DFT results

With PBEsol, we obtain for HfO2:(Ca,Ta) in the polar Pca2₁ phase, on 3.12% and 6.25% of cation sites respectively (0 GPa, Hf29Ta2CaO64 quasirandom supercell, single configuration, single domain, 1-axis on the long axis, 3-axis on the polarization vector as defined from cubic fluorite) (remark: not checked against measurements) a d33 of -1.9 pm/V, a d31 of -2.9 pm/V, a d32 of -1.8 pm/V, a d15 of -2.4 pm/V, a d24 of 7.9 pm/V and a d33,f piezo coefficient of a clamped thin film (c-axis direction) of -3.43 pm/V.